With r2SCAN meta-GGA, we obtain for the K₂PdS₂(010) surface [Immm] (terminated by S over K₂Pd, from the bulk band edges) a VBM depth below vacuum of 5.37 eV.

Calculations on Sb migration by the interstitial mechanism in InP (zinc-blende, charge +3) with RPA+ on HSE06's orbitals yield an energy barrier for migration in three dimensions of 0.79 eV.

With HSE06 hybrid DFT, we obtain for the chalcopyrite magnesium silicon arsenide(101) surface (terminated by a half layer of As over Mg, from the bulk band edges) an E_vac − E_CBM of 3.16 eV.

With r2SCAN meta-GGA, we obtain for the tetragonal STO(001) surface [I4/mcm] (terminated by TiO₂ over SrO and, on the other side, terminated by SrO over TiO₂) an average surface energy of 1.25 J/m2, a filled surface-state level above Ev of 1.11 eV, an E_CBM − ESS (lowest unoccupied surface state) of 0.19 eV and a tensile surface stress averaged over both faces and all in-plane directions of 1.8 N/m.